(010) Mn2TiSe4 surface (Cm), 8.7 Å film by r²SCAN+rVV10 → work function 5.19 eV
anticotunnite Mg2Si, cadmium-on-magnesium substitution (13-fold site), 1 in 32 by r²SCAN+SOC → density of states within about 0.4 eV of the Fermi energy 0.180 states/eV per atom
ordered SnCdSTe0.25Se0.75 (Fmm2) by r²SCAN → ΔH_f -0.49 eV atom⁻¹
Ta5Mo4Pt (P4/mmm), (101) surface, 9.5 Å film by optB88-vdW → work function 3.97 eV